Computed values

When the (100) surface of FrLiMgTe2 in I-4m2 (6.9 Å film) is calculated with BEEF-vdW (remark: doubtful: the cells may differ in a second way, such as a distortion that only some of them made, so their differences needn't come from the stated change), the conduction band minimum below the vacuum level is 3.38 eV.